First-principles data

IrOsP [F-43m, #216] by DFT-r2SCAN → magnetization M 0.00 μB per atom
rubidium perrhenate [I41/a, #88], temperature: 300 by Boltzmann equation in PET-MAD, on a structure that the potential relaxed and DFT didn't → avg. phonon linewidth/frequency (300 K, BTE, ML potential) 13.4 %
Au7Rb4Sn2 [R-3m, #166] by DFT-r2SCAN → phonon-limited resistivity at 300 K along the most conductive direction (r2SCAN) 61.28 μΩ cm
Ba2DyTaO6 [I4/m] by PBEsol, at 300 K with vibrations → V(300 K) from PBEsol including phonons 14.99 Å3/atom
AcF6Li2Rb [P4/mmm, #123] by DD-RSH-CAM with spin-orbit coupling → theoretical DD-RSH-CAM direct–fundamental gap difference Eg,dir − Eg 0.07 eV
AlGe3Si6 [Imm2, #44] by PBEsol, at 300 K with vibrations → V(300 K) from PBEsol including phonons 21.33 Å3/atom
dolomite-type BaTi(BO3)2 [R-3] by DFT-r2SCAN → VB1–VB2 splitting at the VBM 0.38 eV, minimum interband spacing to the next-higher band over near-edge electron states 0.25 eV, closest approach in energy of the top valence band to the next lower band around the VBM 0.23 eV, magnitude of the exchange splitting of the conduction band edge 0.00 eV, absolute VBM offset between spin channels 0.00 eV, max(⟨me*⟩, ⟨mh*⟩) 2.65 mₑ
Co9Ti2W [R3m, #160] by DFT-r2SCAN → Fermi velocity (RMS average) 1.97 10⁵ m/s, difference in squared plasma frequency (majority spin minus minority spin) -1.2 eV²
potassium selenocyanate [P-1, #2] by r2SCAN, of the electrons alone, at long wavelengths → optical anisotropy Δn 0.380, refractive index 1.675
Al4S4Sn [Pa-3, #205] by DFT-r2SCAN (remark: without LO-TO splitting) → highest Γ-point phonon frequency 457 cm-1
Rb5LaO4 [Pmmn] by an optimally tuned hybrid with spin-orbit coupling → theoretical band gap 3.83 eV
Be2Rh3 [I4/mmm, #139] by DFT-r2SCAN → magnetization M 0.00 μB per atom